{"formula": "Al₄GeSiS₁₀", "sg": "Pmn2₁, #31", "case": "ε_biax = +0.8% in the (001) plane", "xc": "DFT-PBE", "volume [Å³/atom]": 22.1}